Simulation summary

crystal  theory  remark  result
hexagonal Si3N4(10-10) with a WB2(10-12) overlayer  r2SCAN+rVV10  -  shortest interatomic distance across the interface 1.72 angstrom; interface dipole barrier -0.86 eV
Ba(110) on an orthorhombic perovskite-type LaScO3(001) substrate  r2SCAN+rVV10  this method failed a lab check: a work of adhesion's change between two substrates  work of separation 0.84 J m⁻²; Wad (capped at 2γ_metal) 0.80 J m⁻²; wetting angle 0 deg
Sb2S3(100)/HfSe3(001) interface  r2SCAN+rVV10 with HSE06 band edges  -  hole barrier from Sb2S3 into HfSe3 -0.02 eV; electron barrier from HfSe3 into Sb2S3 0.94 eV
Sm2O2Te(103) with a TiW(111) [bcc (111)] overlayer  r2SCAN+rVV10  -  shortest interatomic distance across the interface 1.91 angstrom; interface dipole barrier 0.30 eV